Task: estimate the r2SCAN+D3(BJ) result for InGaSb2O8 (#2).
Answer: volume 11.4 Å³/atom